{"compound": "tetragonal Hf2InGa2 (210) surface", "space_group": "P4/mbm", "method": "r²SCAN", "surface energy [J/m²]": 1.38}
{"compound": "cubic Ba2CaSeO6", "space_group": "Fm-3m", "method": "the study of doping limits (r2SCAN, against HSE06's band edges)", "n-type doping limit below the conduction-band bottom [eV]": 1.54, "p-type doping limit above the valence-band top [eV]": 0.89}